Simulation summary

Formula, Symmetry, System, Functional, Remark, Result
MgY2Zn3, "P-3m1, #164", "Sr dopant on an Y site (site 3 of 3), 1-in-12 replacement", r²SCAN, -, lattice constant a 4.898 Å; lattice constant c 12.14 Å; mean distance from the doped site to its 14 nearest neighbours 3.297 Å; change in volume per atom 1.375 %
Ag3GaAl2, "Pmmn, #59", "neutral vacancy on the Ag sublattice (site 1 of 2), periodic cell with 24 atoms", mBEEF, doubtful, density of states within about 0.4 eV of the Fermi level 0.245 states/eV per atom
(100)-oriented Ti6RhCu surface, "I4/mmm, #139", film thickness 8.5 Å, r²SCAN, -, density of states within about 0.2 eV of the Fermi level 1.226 states/eV per atom
W5MoN6, P3m1, "neutral W vacancy (site 5 of 5), 48-atom cell", r²SCAN, -, density of states within about 0.4 eV of the Fermi level 0.582 states/eV per atom